First-principles data

NiAuAgIn2 in P3m1, neutral Ag_In (next to 3 Ag, 3 Au, 3 In and 2 Ni), 30-atom cell, μi = μi(pure element)
functional: GGA-PBEsol
remark: doubtful
formation enthalpy: 0.6 eV

TaMoCN in P-3m1, neutral O_i, 32-atom cell, μi = μi(pure element)
functional: LDA
remark: doubtful: it includes the strain energy of another functional's geometry
formation enthalpy: -0.2 eV